| Crystal | Case | Functional | Remark | Result |
|---|---|---|---|---|
| surface reaction Al(CH3)3(ads) + MoCl5(ads) → Al(CH3)3Cl(ads) + MoCl4(ads) on Mo(110) | - | r2SCAN+rVV10//rev-vdW-DF2 | this method puts whole depositions too far uphill; a pose with a barely broken bond is lower | Δ_rE for separately adsorbed species 0.04 eV |
| Si(100)-(2×1), with one Cl on each dimer atom | etch step (*Si)2(*SiCl)SiCl → the surface without it + SiCl2(g) (SiCl2 leaving, with its neighbour's Cl), 1.18 nm² cell | rev-vdW-DF2//r2SCAN+rVV10 | r2SCAN+rVV10 missed its lab check on desorption; for the first to leave a perfect terrace; other bonds change too | E_rxn to the isolated products 4.85 eV; product desorption energy 0.56 eV |